Calculated properties

Formula	Space group	Method	B0 [GPa]
HfTa3Ge4As4	P4mm	r2SCAN meta-GGA	147
Y2O2Te	P-3m1	r2SCAN meta-GGA	104
PaUTi	P-6m2	GGA-PBEsol	130
SrTaS3	Pnma	r2SCAN meta-GGA	66
MgCd2P2	P-3m1	r2SCAN+rVV10	69
Tl2Zn3Te4	Ibam	r2SCAN+rVV10	29
LaPt2O4	P42/mmc	r2SCAN meta-GGA	105
B5PS	P63mc	r2SCAN meta-GGA	152
FeIrSb5Te	C2/m	r2SCAN meta-GGA	96
Ca2TeF2	P-3m1	r2SCAN meta-GGA	52
Cu2Re3O9	P6/mmm	r2SCAN meta-GGA	177
ZrTi4N4	I4/m	r2SCAN meta-GGA	242